First-principles data

compound, space group, system, theory, remark, lattice thermal conductivity at 300 K for a defect concentration of 1 × 10¹⁷ cm⁻³ [W m-1 K-1], "κph (T = 300 K, n_def = 1 × 10¹⁸ cm⁻³) [W m-1 K-1]", "lattice thermal conductivity κl (300 K, 1e19 defects/cm³) [W m-1 K-1]", "κph (T = 300 K, N_def = 1 × 10²⁰ cm⁻³) [W m-1 K-1]"
4H-SiC, P63mc, "Al on C's site, 4H polytype, hexagonal (h) C site, charge -1, no free-carrier scattering, averaged over directions", HSE06 (partly with r²SCAN force constants) + T-matrix and Boltzmann transport, "the same calculation in r2SCAN missed its lab check on dopants that give free carriers; the defect's scattering is probably a little low; from a small supercell, whose images affect the defect strongly", 470, 456, 376, 215